Calculated properties

Q: What does HSE06 give for Ge2SbTe4 (C2/m)?
A: The DOS within ~0.2 eV of E_F is 0.362 states/eV per atom.